YZn4Al4P8 (space group P-3m1)
functional: r2SCAN
V/N: 20 Å³ per atom

NiTe4 (space group I-4m2)
functional: r2SCAN+rVV10
V/N: 32 Å³ per atom